Relaxed structures from a DFT study of Ga on Al's site near the interface of Al2O3 on GaN(0001)

They can include metastable forms and reference structures, such as a clean host or a free molecule. Learned potentials proposed many of the starting structures, and made any amorphous part.

A periodic cell (Al51Ga76H4N75O79), relaxed in r2SCAN:
285
Lattice="11.4785 0 0 -0.4415 11.47 0 -0.3313 -0.3754 23.6772" pbc="T T T"
N 7.867 5.489 0.04
N 0.801 10.084 0.039
N 8.748 2.45 0.107
N 2.53 4 0.086
N 10.96 4.782 0.124
N 6.546 0.165 0.23
N 0.343 1.683 0.19
N 4.753 6.257 0.172
N 6.968 8.542 0.156
N 3.911 9.362 0.193
N 1.691 7.058 0.252
N 10.053 7.828 0.29
N 9.161 10.882 0.28
Ga 5.168 1.478 0.675
Ga 2.164 2.189 0.706
Ga 7.362 3.73 0.673
Ga 2.551 10.623 0.748
Ga 8.308 0.726 0.849
Ga 10.481 3.004 0.768
Ga 4.319 4.461 0.755
Ga 1.23 5.239 0.804
Ga 9.581 5.999 0.802
Ga 6.561 6.74 0.775
Ga 3.488 7.568 0.82
Ga 0.349 8.353 0.834
Ga 5.677 9.821 0.827
Ga 10.971 11.332 0.796
Ga 8.69 9.077 0.884
N 5.193 1.438 2.664
N 2.119 2.198 2.675
N 10.509 2.969 2.72
N 7.403 3.724 2.674
N 4.314 4.485 2.716
N 1.234 5.261 2.745
N 6.537 6.781 2.734
N 2.547 10.619 2.711
N 10.96 11.371 2.738
N 8.295 0.688 2.776
N 9.619 6.011 2.752
N 3.444 7.559 2.756
N 0.361 8.327 2.768
N 8.73 9.086 2.807
N 5.656 9.851 2.763
Ga 3.439 0.933 3.343
Ga 5.648 3.211 3.333
Ga 6.515 0.181 3.367
Ga 0.36 1.694 3.359
Ga 8.734 2.48 3.369
Ga 2.555 3.973 3.362
Ga 10.948 4.745 3.387
Ga 7.847 5.493 3.361
Ga 4.769 6.269 3.359
Ga 1.68 7.041 3.395
Ga 10.066 7.799 3.39
Ga 6.964 8.563 3.405
Ga 3.876 9.354 3.372
Ga 0.802 10.109 3.402
Ga 9.186 10.88 3.397
N 6.525 0.177 5.317
N 3.431 0.932 5.303
N 0.354 1.688 5.317
N 8.748 2.465 5.326
N 5.651 3.22 5.294
N 2.546 3.979 5.32
N 10.95 4.744 5.341
N 7.856 5.511 5.313
N 4.766 6.286 5.312
N 1.671 7.038 5.342
N 10.07 7.803 5.34
N 6.974 8.583 5.347
N 3.873 9.352 5.323
N 0.791 10.101 5.346
N 9.192 10.877 5.345
Ga 5.193 1.443 5.948
Ga 4.322 4.495 5.926
Ga 6.538 6.79 5.95
Ga -0.081 -0.088 5.992
Ga 8.296 0.677 5.961
Ga 2.111 2.196 5.974
Ga 10.516 2.958 5.979
Ga 7.414 3.733 5.952
Ga 1.231 5.256 5.988
Ga 9.618 6.019 5.966
Ga 3.439 7.563 5.952
Ga 0.351 8.316 5.988
Ga 8.753 9.087 5.974
Ga 5.642 9.865 5.959
Ga 2.552 10.625 5.974
N -0.067 -0.099 7.948
N 8.3 0.665 7.913
N 5.182 1.447 7.894
N 2.103 2.196 7.934
N 10.526 2.948 7.94
N 7.422 3.736 7.902
N 4.32 4.508 7.87
N 9.615 6.017 7.916
N 6.549 6.81 7.894
N 3.433 7.57 7.9
N 0.354 8.309 7.941
N 8.773 9.087 7.923
N 5.639 9.878 7.905
N 2.54 10.626 7.923
N 1.224 5.256 7.959
Ga 8.745 2.447 8.54
Ga 5.641 3.231 8.502
Ga 2.578 3.975 8.541
Ga 4.776 6.297 8.487
Ga 6.986 8.613 8.514
Ga 3.87 9.36 8.538
Ga 6.519 0.2 8.553
Ga 3.43 0.928 8.582
Ga 0.356 1.666 8.628
Ga 10.911 4.745 8.578
Ga 7.85 5.525 8.557
Ga 1.684 7.053 8.575
Ga 10.073 7.784 8.585
Ga 0.798 10.08 8.612
Ga 9.201 10.876 8.577
N 5.638 3.254 10.428
N 4.789 6.321 10.409
N 6.997 8.664 10.446
N 6.494 0.249 10.5
N 3.406 0.926 10.537
N 8.747 2.45 10.478
N 2.608 3.975 10.503
N 7.822 5.533 10.519
N 10.077 7.752 10.54
N 3.861 9.375 10.479
N 9.224 10.886 10.523
N 0.353 1.635 10.625
N 10.882 4.742 10.553
N 1.704 7.029 10.559
N 0.809 10.019 10.576
Ga 7.4 3.718 11.045
Ga 1.231 5.215 11
Ga 10.481 2.927 11.14
Ga 4.384 4.558 11.065
Ga 6.519 6.868 11.07
Ga 3.497 7.587 11.084
Ga 8.781 9.109 11.09
Ga 5.641 9.922 11.055
Ga 8.287 0.667 11.176
Ga 5.154 1.522 11.166
Ga 2.131 2.213 11.203
Ga 2.546 10.613 11.204
Ga 9.542 6.019 11.274
Ga 0.347 8.238 11.251
Ga -0.504 11.271 11.295
H 8.318 0.611 12.71
O 1.107 5.034 12.832
O 6.595 7.389 12.835
O 4.8 1.942 12.94
O 7.324 3.375 12.869
O 4.779 4.784 12.908
O 3.89 7.51 12.886
O 9.083 8.971 12.921
O 5.349 9.997 12.872
O 1.84 2.461 13.043
O 10.399 3.007 13.078
O 9.042 6.137 13.134
O -0.24 10.715 13.091
O 2.568 10.843 13.088
O 0.232 7.862 13.163
Al 5.61 3.317 13.736
Al 8.152 7.68 13.663
Al 0.512 3.597 13.787
Al 5.305 8.383 13.801
Al 8.733 2.909 13.881
Al 4.033 6.068 13.915
Al 0.843 6.384 13.933
Al 4.18 10.894 13.926
Al 10.578 9.212 14.067
Al 1.141 11.155 14.3
Al 2.845 2.416 14.525
O 8.656 1.338 14.749
O -0.285 5.241 14.822
O 2.432 6.204 14.756
Al 9.346 5.742 14.914
O 6.974 8.627 14.857
O 5.536 0.472 15.005
O 4.123 3.611 14.988
O 4.258 9.422 14.963
O 5.089 6.86 15.06
O 9.651 7.631 15.104
O 0.418 0.799 15.161
O 3.04 0.762 15.217
O 6.654 2.987 15.218
O 8.982 4.022 15.181
O 0.727 9.645 15.231
O 9.448 10.251 15.219
Al 10.147 0.508 15.364
O 1.359 3.16 15.36
Al 7.023 1.182 15.582
O 7.534 5.948 15.655
Al 7.964 9.652 15.947
Al 6.506 7.323 16.123
Al 7.466 4.225 16.286
Al 4.495 0.847 16.489
Al 2.424 6.491 16.505
Al 0.629 1.975 16.629
Al -0.155 5.06 16.626
O 7.254 11.106 16.564
Al 4.352 3.97 16.719
Al 4.074 9.165 16.652
O 10.331 1.429 16.847
O 2.594 8.218 16.841
O 0.754 6.484 16.909
Al 0.998 9.118 16.884
O 9.735 5.829 16.956
Al 9.628 7.615 17.024
O 7.976 8.285 17.093
O 6.143 1.46 17.192
O 3.815 2.377 17.271
O 5.333 8.064 17.347
O 5.928 4.528 17.368
O 3.235 5.216 17.408
O 10.794 8.899 17.426
O 3.958 10.759 17.445
O -0.022 3.548 17.506
O 8.509 3.822 17.767
Al 9.573 2.466 18.023
Al 7.142 0.404 18.077
O 1.52 1.396 18.105
O 1.568 9.86 18.481
Al 9.063 5.36 18.694
O 8.495 1.206 18.765
Al 3.3 2.324 18.957
O 9.703 7.224 18.998
Al 5.051 7.656 19.049
Al 10.32 9.319 19.102
Al 1.552 -0.009 19.209
Al 5.895 4.63 19.199
O 5.868 10.841 19.228
O 2.133 3.677 19.339
O 8.747 10.157 19.294
O -0.602 11.037 19.316
Al 0.312 3.473 19.387
O 10.709 4.96 19.448
Al 2.924 5.315 19.374
O 4.638 5.995 19.418
O 3.75 8.809 19.421
Al 4.073 10.655 19.352
O 10.572 2.199 19.505
O 1.679 6.64 19.463
O 3.39 0.611 19.597
Al 9.873 0.508 19.672
O 4.809 3.263 19.668
O 7.541 5.193 19.707
Al 1.948 8.443 19.657
Al -0.192 6.665 19.814
Ga 7.13 9.636 19.769
O 6.492 7.987 19.938
O 0.126 8.5 20.078
O 1.589 -0.279 21.148
O 6.736 2.089 21.344
O 0.542 3.624 21.312
O 3.045 5.129 21.305
O 3.972 10.62 21.322
O 9.322 0.618 21.405
O 5.806 4.769 21.53
O 2.044 8.648 21.476
O 3.407 2.284 21.559
Al 5.24 2.936 21.555
O 8.971 3.849 21.582
Al 7.607 5.12 21.649
O 10.792 6.316 21.557
O 7.247 9.726 21.645
Al 3.168 0.457 21.689
O 8.032 6.906 21.732
O 10.033 9.261 21.735
O 4.827 7.638 21.753
Al 0.482 9.594 21.771
Al 8.353 2.124 21.894
Al 2.237 3.639 21.877
Al 10.613 4.517 21.92
Al 6.635 8.049 21.894
Al 4.477 5.891 21.987
Al 3.669 9.003 22.017
Al 9.636 7.523 22.142
Al 8.761 10.468 22.138
H -0.007 1.286 22.846
H 6.251 -0.241 22.886
H 1.356 6.709 22.909
N 3.099 0.507 23.658
N 5.266 2.859 23.651

A periodic cell (Al51Ga76H4N75O79), relaxed in r2SCAN:
285
Lattice="11.4785 0 0 -0.4415 11.47 0 -0.3313 -0.3754 23.6772" pbc="T T T"
N 3.426 0.904 0.007
N 7.857 5.504 0.043
N 8.74 2.465 0.124
N 2.518 4.022 0.069
N 6.953 8.549 0.142
N 0.823 10.118 0.126
N 6.542 0.175 0.226
N 0.338 1.703 0.21
N 10.95 4.795 0.153
N 4.742 6.286 0.166
N 3.897 9.368 0.189
N 1.674 7.076 0.269
N 10.044 7.843 0.323
N 9.17 10.907 0.276
Ga 5.173 1.494 0.675
Ga 2.159 2.214 0.711
Ga 7.354 3.746 0.679
Ga 4.308 4.483 0.742
Ga 8.307 0.726 0.841
Ga 10.47 3.014 0.787
Ga 1.225 5.253 0.812
Ga 9.565 6.017 0.817
Ga 6.554 6.765 0.767
Ga 3.475 7.584 0.829
Ga 5.674 9.826 0.811
Ga 2.571 10.646 0.79
Ga 10.956 11.355 0.824
Ga 0.338 8.372 0.865
Ga 8.667 9.11 0.869
N 5.186 1.45 2.669
N 2.109 2.212 2.685
N 10.496 2.979 2.738
N 7.393 3.736 2.682
N 4.302 4.498 2.712
N 6.525 6.791 2.736
N 2.548 10.631 2.743
N 8.284 0.697 2.778
N 1.223 5.271 2.755
N 9.604 6.022 2.767
N 3.432 7.57 2.767
N 0.349 8.338 2.795
N 8.715 9.101 2.806
N 5.644 9.86 2.76
N 10.949 11.385 2.766
Ga 5.636 3.223 3.332
Ga 6.506 0.188 3.366
Ga 3.434 0.95 3.352
Ga 0.35 1.707 3.371
Ga 8.718 2.487 3.374
Ga 2.546 3.985 3.366
Ga 10.935 4.758 3.393
Ga 7.832 5.504 3.367
Ga 4.76 6.278 3.36
Ga 1.669 7.05 3.405
Ga 10.045 7.814 3.394
Ga 6.952 8.574 3.403
Ga 3.874 9.361 3.384
Ga 0.793 10.122 3.414
Ga 9.17 10.889 3.404
N 6.511 0.181 5.321
N 3.418 0.939 5.313
N 0.339 1.695 5.33
N 8.728 2.469 5.336
N 5.636 3.224 5.298
N 2.533 3.985 5.328
N 10.932 4.752 5.349
N 7.838 5.516 5.323
N 4.752 6.29 5.318
N 10.05 7.81 5.35
N 3.863 9.356 5.337
N 1.656 7.043 5.353
N 6.957 8.589 5.353
N 0.776 10.106 5.359
N 9.172 10.882 5.356
Ga 4.31 4.499 5.928
Ga 11.379 -0.085 5.994
Ga 8.277 0.681 5.97
Ga 5.182 1.447 5.95
Ga 2.097 2.201 5.976
Ga 10.496 2.964 5.98
Ga 7.396 3.738 5.959
Ga 1.214 5.26 5.988
Ga 9.598 6.025 5.971
Ga 6.523 6.797 5.955
Ga 3.425 7.566 5.955
Ga 0.332 8.321 5.99
Ga 8.733 9.093 5.982
Ga 5.63 9.871 5.968
Ga 2.538 10.628 5.976
N 8.277 0.666 7.929
N 5.166 1.443 7.9
N 2.085 2.192 7.938
N 10.502 2.95 7.942
N 7.4 3.736 7.915
N 4.308 4.506 7.876
N 9.59 6.017 7.926
N 6.531 6.813 7.904
N 3.415 7.569 7.906
N 0.33 8.306 7.947
N 8.748 9.088 7.936
N 5.623 9.882 7.921
N 2.52 10.621 7.926
N -0.092 -0.103 7.951
N 1.202 5.255 7.961
Ga 8.724 2.448 8.548
Ga 5.623 3.222 8.511
Ga 2.561 3.975 8.527
Ga 4.759 6.298 8.486
Ga 6.963 8.614 8.532
Ga 3.854 9.359 8.54
Ga 6.498 0.202 8.575
Ga 3.415 0.921 8.575
Ga 0.33 1.663 8.613
Ga 10.888 4.744 8.576
Ga 7.826 5.525 8.569
Ga 1.664 7.051 8.57
Ga 10.047 7.785 8.589
Ga 0.775 10.078 8.609
Ga 9.178 10.876 8.587
N 5.615 3.231 10.445
N 4.769 6.317 10.41
N 6.466 0.255 10.535
N 3.387 0.906 10.533
N 8.726 2.449 10.489
N 2.59 3.969 10.485
N 7.791 5.525 10.541
N 10.044 7.748 10.546
N 6.968 8.662 10.471
N 3.843 9.368 10.481
N 9.198 10.881 10.538
N 0.32 1.626 10.604
N 10.857 4.738 10.556
N 1.683 7.02 10.559
N 0.782 10.01 10.575
Ga 4.365 4.549 11.044
Ga 1.211 5.204 10.985
Ga 2.1 2.197 11.141
Ga 10.463 2.921 11.139
Ga 7.375 3.706 11.06
Ga 6.49 6.867 11.093
Ga 3.474 7.583 11.074
Ga 8.754 9.106 11.106
Ga 5.611 9.925 11.083
Ga 8.267 0.668 11.194
Ga 5.106 1.515 11.194
Ga 0.32 8.226 11.239
Ga 2.522 10.592 11.204
Ga 9.518 6.013 11.278
Ga -0.524 11.267 11.293
H 8.322 0.629 12.73
O 1.101 4.992 12.816
O 7.301 3.311 12.884
O 4.815 4.776 12.873
O 6.56 7.391 12.87
O 3.878 7.5 12.878
O 9.047 8.964 12.946
O 5.307 10.016 12.9
O 4.674 1.971 12.997
O 1.841 2.396 12.97
O 10.41 2.975 13.088
O 9.017 6.125 13.148
O 0.182 7.82 13.142
O -0.26 10.714 13.095
O 2.544 10.781 13.079
Al 8.129 7.66 13.688
Al 5.617 3.31 13.76
Al 0.567 3.523 13.751
Al 5.251 8.404 13.797
Al 8.738 2.87 13.886
Al 4.02 6.024 13.863
Al 0.833 6.354 13.902
Al 10.572 9.215 14.047
Al 4.124 10.931 13.997
Al 1.148 11.089 14.31
Al 2.982 2.338 14.359
O 2.43 6.175 14.697
O 8.682 1.325 14.794
O -0.272 5.239 14.832
Al 9.364 5.713 14.912
O 6.955 8.565 14.932
O 5.595 0.466 15.027
O 4.133 3.645 14.951
O 4.264 9.423 14.996
O 3.147 0.687 15.131
O 8.917 4.034 15.149
O 5.001 6.804 15.076
O 9.56 7.618 15.122
O 0.487 0.728 15.231
O 0.709 9.529 15.177
O 9.464 10.255 15.23
O 6.626 2.955 15.261
O 1.464 3.092 15.261
Al 10.203 0.521 15.395
Al 7.065 1.15 15.665
O 7.525 5.966 15.766
Al 7.968 9.652 15.923
Al 6.367 7.249 16.11
Al 7.426 4.212 16.288
Al 2.534 6.528 16.422
Al 4.563 0.846 16.528
Al 0.727 2.059 16.606
Al -0.05 5.183 16.626
O 7.279 11.067 16.579
Al 4.327 3.982 16.686
O 0.791 6.738 16.705
Al 4.108 9.224 16.701
O 10.399 1.598 16.786
Al 0.969 8.798 16.766
O 2.685 8.221 16.85
O 9.8 5.811 16.953
Al 9.593 7.569 16.983
O 3.877 2.382 17.25
O 7.996 8.372 17.218
O 6.207 1.382 17.273
O 5.891 4.55 17.362
O 3.178 5.208 17.37
O 5.341 8.063 17.372
O 10.755 8.818 17.36
O 0.251 3.698 17.469
O 3.899 10.788 17.473
O 8.49 3.791 17.733
Al 9.466 2.389 18.012
O 1.634 1.469 18.073
Al 7.13 0.211 18.175
O 1.348 9.796 18.448
O 8.532 1.07 18.736
Al 9.017 5.278 18.685
Al 3.312 2.339 18.931
Al 10.733 9.625 18.919
O 9.4 7.128 18.999
Al 5.026 7.732 19.109
Al 1.681 0.054 19.157
Al 5.848 4.657 19.202
Ga 8.008 8.559 19.151
O 5.887 10.646 19.246
O -0.061 -0.153 19.252
Al 0.316 3.532 19.343
O 9.028 10.013 19.342
O 10.515 2.306 19.444
O 2.158 3.686 19.399
O 10.694 5.012 19.379
Al 2.899 5.341 19.384
O 4.595 6.035 19.384
O 1.609 6.627 19.418
O 3.667 8.836 19.434
Al 4.182 10.666 19.439
O 3.418 0.612 19.603
Al 9.897 0.553 19.727
O 4.796 3.278 19.673
O 7.512 5.132 19.703
Al 1.88 8.427 19.665
Al -0.281 6.675 19.843
O 6.548 7.896 19.899
O 0.028 8.442 19.995
O 1.601 -0.28 21.161
O 6.746 2.132 21.348
O 0.517 3.666 21.292
O 3.026 5.184 21.311
O 9.378 0.66 21.432
O 3.947 10.636 21.37
O 5.785 4.802 21.528
O 1.976 8.644 21.482
O 3.405 2.298 21.575
Al 5.238 2.957 21.558
O 8.97 3.867 21.593
O 10.755 6.318 21.565
O 7.357 9.684 21.621
Al 3.164 0.476 21.724
Al 7.596 5.136 21.656
O 8.052 6.916 21.72
O 4.824 7.682 21.681
Al 2.227 3.666 21.842
Al 6.664 8.138 21.822
O 10.146 9.284 21.843
Al 8.355 2.139 21.916
Al 0.495 9.656 21.897
Al 10.599 4.524 21.961
Al 4.472 5.935 21.984
Al 3.634 9.01 22.009
Al 8.774 10.455 22.099
Al 9.637 7.563 22.182
H 6.265 -0.25 22.882
H -0.03 1.299 22.866
H 1.338 6.729 22.925
N 5.261 2.879 23.655

A periodic cell (Al51Ga76H4N75O79, charge -1, net moment 1 μB), relaxed in r2SCAN:
285
Lattice="11.4785 0 0 -0.4415 11.47 0 -0.3313 -0.3754 23.6772" pbc="T T T"
N 7.867 5.49 0.029
N 0.8 10.085 0.031
N 8.748 2.45 0.099
N 2.53 4.001 0.081
N 10.961 4.784 0.12
N 6.968 8.543 0.149
N 6.547 0.167 0.222
N 0.343 1.684 0.182
N 4.754 6.258 0.164
N 1.692 7.059 0.245
N 3.912 9.363 0.189
N 10.053 7.83 0.283
N 9.161 10.883 0.275
Ga 5.168 1.48 0.672
Ga 2.163 2.189 0.705
Ga 7.362 3.731 0.671
Ga 2.551 10.624 0.747
Ga 8.307 0.727 0.847
Ga 10.481 3.004 0.766
Ga 4.319 4.462 0.752
Ga 1.23 5.241 0.804
Ga 9.581 6.001 0.801
Ga 6.562 6.741 0.774
Ga 3.488 7.569 0.819
Ga 0.35 8.354 0.831
Ga 5.678 9.823 0.827
Ga 10.972 11.334 0.794
Ga 8.69 9.078 0.883
N 5.192 1.44 2.658
N 2.118 2.199 2.671
N 10.508 2.97 2.715
N 7.402 3.726 2.667
N 4.314 4.487 2.71
N 1.234 5.262 2.742
N 9.617 6.013 2.748
N 6.537 6.783 2.73
N 2.546 10.62 2.707
N 10.959 11.372 2.734
N 8.294 0.689 2.772
N 3.444 7.56 2.752
N 0.36 8.329 2.764
N 8.729 9.088 2.804
N 5.656 9.853 2.76
Ga 3.439 0.935 3.343
Ga 5.647 3.213 3.334
Ga 6.514 0.183 3.368
Ga 0.359 1.695 3.359
Ga 8.733 2.482 3.369
Ga 2.555 3.974 3.361
Ga 10.947 4.747 3.386
Ga 7.847 5.494 3.361
Ga 4.769 6.27 3.36
Ga 1.679 7.043 3.395
Ga 10.065 7.801 3.391
Ga 6.963 8.565 3.406
Ga 3.876 9.355 3.373
Ga 0.801 10.111 3.402
Ga 9.186 10.882 3.398
N 6.525 0.178 5.317
N 3.431 0.933 5.302
N 0.353 1.69 5.316
N 8.746 2.466 5.325
N 5.65 3.221 5.294
N 2.547 3.98 5.319
N 10.949 4.745 5.339
N 7.855 5.512 5.312
N 4.765 6.286 5.312
N 1.67 7.039 5.341
N 10.069 7.804 5.34
N 6.973 8.584 5.348
N 3.873 9.353 5.323
N 0.79 10.102 5.345
N 9.191 10.877 5.345
Ga 4.321 4.496 5.928
Ga -0.082 -0.087 5.993
Ga 8.295 0.678 5.964
Ga 5.193 1.444 5.95
Ga 2.11 2.198 5.974
Ga 10.514 2.959 5.98
Ga 7.413 3.733 5.954
Ga 1.231 5.257 5.988
Ga 9.617 6.02 5.968
Ga 6.537 6.791 5.952
Ga 3.438 7.564 5.954
Ga 0.351 8.318 5.989
Ga 8.752 9.088 5.976
Ga 5.641 9.866 5.961
Ga 2.551 10.626 5.975
N 8.297 0.667 7.918
N 5.18 1.449 7.898
N 2.102 2.197 7.937
N 10.523 2.949 7.942
N 7.42 3.737 7.906
N 4.319 4.51 7.874
N 9.613 6.019 7.919
N 6.547 6.812 7.898
N 3.431 7.572 7.904
N 0.352 8.311 7.944
N 8.771 9.089 7.927
N 5.638 9.88 7.91
N 2.539 10.627 7.926
N -0.07 -0.097 7.951
N 1.222 5.258 7.961
Ga 8.743 2.449 8.543
Ga 5.64 3.232 8.507
Ga 2.576 3.976 8.543
Ga 4.774 6.299 8.49
Ga 6.984 8.614 8.516
Ga 3.869 9.361 8.541
Ga 6.517 0.202 8.558
Ga 3.428 0.93 8.584
Ga 0.355 1.668 8.629
Ga 10.911 4.745 8.58
Ga 7.849 5.527 8.559
Ga 1.682 7.053 8.577
Ga 10.071 7.786 8.588
Ga 0.795 10.082 8.613
Ga 9.199 10.879 8.579
N 5.637 3.255 10.436
N 4.787 6.323 10.415
N 6.491 0.252 10.509
N 3.405 0.926 10.543
N 8.745 2.45 10.484
N 2.607 3.974 10.508
N 7.82 5.534 10.525
N 10.075 7.753 10.546
N 6.996 8.665 10.451
N 3.859 9.376 10.485
N 9.222 10.887 10.529
N 0.351 1.635 10.631
N 10.88 4.743 10.559
N 1.702 7.029 10.567
N 0.807 10.02 10.582
Ga 7.399 3.72 11.048
Ga 1.229 5.215 11.001
Ga 10.481 2.928 11.14
Ga 4.382 4.56 11.068
Ga 6.517 6.87 11.07
Ga 3.494 7.587 11.087
Ga 8.78 9.111 11.09
Ga 5.639 9.923 11.056
Ga 8.285 0.668 11.179
Ga 5.149 1.524 11.173
Ga 2.127 2.213 11.202
Ga 2.543 10.613 11.206
Ga 9.541 6.019 11.277
Ga 0.345 8.239 11.254
Ga -0.505 11.273 11.296
H 8.311 0.614 12.714
O 1.108 5.031 12.838
O 6.588 7.388 12.839
O 7.322 3.375 12.877
O 4.781 4.789 12.915
O 3.885 7.511 12.893
O 9.078 8.973 12.927
O 5.35 9.995 12.877
O 4.788 1.951 12.952
O 1.839 2.458 13.046
O 10.399 3.005 13.087
O 9.033 6.139 13.144
O -0.243 10.712 13.098
O 2.567 10.846 13.097
O 0.227 7.864 13.176
Al 5.61 3.324 13.739
Al 8.146 7.681 13.662
Al 0.515 3.591 13.786
Al 5.301 8.381 13.802
Al 8.734 2.911 13.882
Al 4.028 6.069 13.92
Al 0.839 6.382 13.933
Al 4.18 10.889 13.928
Al 10.575 9.21 14.066
Al 1.139 11.158 14.297
Al 2.853 2.418 14.52
O 8.653 1.341 14.755
O -0.29 5.245 14.827
O 2.426 6.205 14.763
Al 9.341 5.745 14.917
O 6.971 8.626 14.861
O 5.531 0.471 15.007
O 4.121 3.62 14.995
O 4.255 9.419 14.968
O 5.084 6.858 15.066
O 9.648 7.634 15.112
O 0.414 0.804 15.155
O 3.036 0.769 15.227
O 6.647 2.988 15.226
O 8.977 4.023 15.185
O 0.729 9.654 15.238
O 9.446 10.251 15.223
Al 10.145 0.508 15.36
O 1.362 3.162 15.362
Al 7.018 1.183 15.583
O 7.53 5.947 15.665
Al 7.962 9.651 15.949
Al 6.502 7.323 16.125
Al 7.464 4.224 16.292
Al 4.489 0.848 16.491
Al 2.418 6.488 16.511
Al 0.63 1.971 16.624
Al -0.162 5.054 16.626
O 7.249 11.104 16.563
Al 4.354 3.971 16.724
Al 4.069 9.162 16.655
O 10.333 1.418 16.848
O 2.586 8.216 16.844
O 0.754 6.467 16.93
Al 0.998 9.13 16.888
O 9.731 5.83 16.958
Al 9.627 7.617 17.026
O 7.975 8.287 17.097
O 6.14 1.458 17.194
O 3.816 2.379 17.277
O 5.33 8.065 17.348
O 5.929 4.527 17.377
O 3.239 5.219 17.411
O 10.796 8.898 17.428
O 3.956 10.758 17.444
O -0.037 3.539 17.502
O 8.511 3.82 17.768
Al 9.582 2.469 18.018
Al 7.144 0.405 18.076
O 1.514 1.392 18.101
O 1.57 9.865 18.482
Al 9.063 5.361 18.693
O 8.497 1.209 18.759
Al 3.308 2.329 18.966
O 9.704 7.229 18.998
Al 5.051 7.657 19.051
Al 10.318 9.316 19.106
Al 1.551 -0.006 19.209
Al 5.897 4.634 19.21
O 5.868 10.843 19.226
O 2.131 3.678 19.328
O 8.744 10.159 19.28
O -0.603 11.034 19.316
Al 0.312 3.473 19.386
O 10.714 4.963 19.435
Al 2.925 5.315 19.373
O 4.638 5.997 19.417
O 3.75 8.811 19.414
Al 4.073 10.657 19.35
O 10.574 2.198 19.504
O 1.685 6.642 19.465
O 3.391 0.612 19.591
Al 9.873 0.507 19.666
O 4.809 3.266 19.669
O 7.545 5.198 19.705
Al 1.951 8.445 19.655
Al -0.188 6.665 19.809
Ga 7.131 9.636 19.765
O 6.495 7.987 19.933
O 0.13 8.499 20.073
O 1.59 -0.277 21.142
O 6.739 2.094 21.33
O 0.543 3.629 21.305
O 3.047 5.126 21.299
O 3.972 10.621 21.315
O 9.319 0.617 21.396
O 3.402 2.284 21.546
O 5.808 4.773 21.517
O 10.792 6.316 21.549
O 2.047 8.652 21.471
Al 5.243 2.937 21.559
O 8.974 3.851 21.573
O 7.248 9.728 21.638
Al 3.168 0.458 21.689
Al 7.611 5.123 21.651
O 8.034 6.909 21.725
O 4.826 7.64 21.742
O 10.031 9.262 21.72
Al 0.484 9.596 21.77
Al 8.354 2.126 21.89
Al 2.237 3.64 21.879
Al 10.614 4.518 21.922
Al 6.636 8.05 21.894
Al 4.478 5.892 21.983
Al 3.67 9.006 22.017
Al 9.638 7.525 22.137
Al 8.762 10.469 22.136
H -0.007 1.286 22.837
H 6.251 -0.241 22.878
H 1.358 6.709 22.902
N 5.265 2.861 23.637
N 3.1 0.508 23.65
